Calculated properties

crystal & symmetry & case & theory & remark & result \\
\hline
iridium aluminum silicide IrAl6Si2 & P-62m & (10-10) surface, 11.5 Å film & r2SCAN+SOC & - & work function 3.7 eV \\
palladium selenide Pd3Se & Cmcm & (100) surface, 3.8 Å film & optB88-vdW & - & work function 4.7 eV \\
La-Pd-Sn compound LaPd4Sn2 & I4/mcm & (101) surface, 5.8 Å film & DFT-HSE06 & doubtful: it includes the strain energy of another functional's geometry & surface energy 1.1 J m⁻² \\
Pt-Ag compound Pt5Ag4 & I4/mmm & - & HISS & - & DOS near EF (about ±0.2 eV) 0.311 states/eV per atom \\
strontium bismuth oxide Sr5Bi2O2 & P4/mmm & - & DFT-r2SCAN & - & theoretical largest spacing between adjacent energy levels near the Fermi level 0.986 eV; theoretical gap between the highest occupied and lowest unoccupied levels 0.986 eV \\
ordered Ti4Al0.5Ga2.5 & C2/m & - & DFT-PBEsol & - & formation enthalpy -0.5 eV atom⁻¹ \\
Ti-Nb compound TiNb4 & I4/m & - & DFT-r2SCAN & - & DOS near EF (about ±0.4 eV) 1.412 states/eV per atom \\
AcLaS4 & Cm & (010) surface, 7.7 Å film & DFT-HSE06 & - & theoretical lowest direct band-gap energy E_dir 2.594 eV \\
Al6PAs5 & C222 & neutral Al vacancy (next to 4 As), 48-atom cell, from the pure elements & DFT (LDA) & doubtful: it includes the strain energy of another functional's geometry & formation energy E_f 4.5 eV \\
Ag-Al compound AgAl3 & P4/nmm & (100) surface, 10.1 Å film & DFT (LDA) & doubtful: it includes the strain energy of another functional's geometry & surface energy 1.1 J m⁻² \\
δ-Al3Pd2 & - & Ge(Pd), 8.33% Ge & DFT-HSE06 & - & DOS near EF (about ±0.4 eV) 0.164 states/eV per atom \\
Ti2TaGe & P4/mmm & - & DFT-r2SCAN & - & DOS near EF (about ±0.4 eV) 0.781 states/eV per atom \\
TaGdNaKO5 & P4/nmm & (100) surface, 5.6 Å film & DFT-HSE06 & doubtful: it includes the strain energy of another functional's geometry & surface energy 0.8 J m⁻² \\
Ba-Sr-Au compound Ba2SrAu6 & P6/mmm & - & PET-OMAD-S (machine-learned potential) & - & bulk modulus 51 GPa \\
lanthanum lutetium aluminum oxide LaLu2AlO6 & Pmn2_1 & (010) surface, 11.1 Å film & DFT-HSE06 & - & EA 1.4 eV \\
Al5GaP3As3 & Pmm2 & V(Al)^{0} (site 1 of 5), 24-atom cell & DSH & - & theoretical largest spacing between adjacent energy levels near the Fermi level 1.092 eV; theoretical gap between the highest occupied and lowest unoccupied levels 0.000 eV \\
Ba-Sr-Pd compound Ba2SrPd & Immm & (010) surface, 12.1 Å film & DFT-HSE06 & - & DOS near EF (about ±0.2 eV) 0.773 states/eV per atom \\
YHBrI & P6_3mc & S(Br), 1 in 8 & r2SCAN+D3(BJ) & - & a-axis length 3.908 Å; cell parameter along the c axis 14.63 Å; mean dopant–neighbour distance over the 6 closest atoms 2.760 Å; relative variation of the volume per atom -0.782 % \\
BiSBr (bismuth sulfide bromide) & P2_1/m & Li(i)^{0}, 24-atom cell, from the pure elements & MACE-MPA-0+D3(BJ) (machine-learned potential) & - & formation energy E_f -1.7 eV \\
hafnium titanium selenide HfTi2Se & Cmcm & (010) surface, 14.6 Å film & DFT-PBEsol & - & surface energy 2.2 J m⁻² \\
Ba5Zn4Cd2 & Amm2 & - & DFT-PBEsol & - & formation enthalpy -0.2 eV atom⁻¹ \\
Ba2CaMgCd2P2As2 & Cm & - & HSEsol & - & theoretical bandgap energy 1.3 eV \\
zirconium palladium platinum germanide Zr4PdPt3Ge4 & Pm & - & DFT-PBEsol & - & formation enthalpy -1.0 eV atom⁻¹ \\
lead mercury telluride Pb7HgTe8 & Pmmm & Al(Pb) (site 2 of 4), 1 in 14 & DFT-PBEsol & - & theoretical gap between the highest occupied and lowest unoccupied levels 0.000 eV \\